Computed values

Formula, Space group, Method, ε(0), experiment
NiTa2O6, P42/mnm, "r2SCAN+U, with HSE06's ε∞", 30, "static permittivity = 25 (ceramic, microwave frequency)"